With rev-vdW-DF2, we obtain for PH3 on p(2×2)-O/Ir(111), 0.25 ML O in fcc hollows (non-dissociative adsorption, θ = 0.98 nm⁻²) (remark: at best metastable, as a reacted form is lower in r2SCAN+rVV10) a d_min(P_ads-Ir_surf) of 2.26 Å.